Computed values

compound; symmetry; functional; result
tetragonal AgZn₃; I4/mmm, tetragonal; HSE06; density of electronic states g(E) within roughly 0.2 eV on either side of the Fermi level 0.264 states/eV per atom
monoclinic SrZnWO₅; C2/c, monoclinic; HSE06; "ρ_calc 6.309 g cm⁻³; mean nearest-neighbor separation 1.984 Å; a-axis lattice constant 6.921 Å; b 9.309 Å; lattice parameter c 7.492 Å; lattice parameter β (conventional cell) 114.6 deg"